crystal, case, theory, remark, shortest Ti-Ti bond distance [angstrom], largest bond length d(Ti–Ti) [angstrom], r(Ti_surf–O_ads) [angstrom], r(Ti_surf–C_ads) [angstrom]
adsorbate-free Ti (0001) facet, "surface Ti atom (bonded to 9 Ti, and to O and C of the adsorbate; level with the adsorbate-free surface's top heavy atom; one of 3 alike) beside reacted acetic acid (split into C2H3O (on Ti) and OH (on Ti)), at a coverage of 0.84/nm²", r2SCAN+rVV10, other products may be lower, 2.77, 3.04, 2.11, 2.22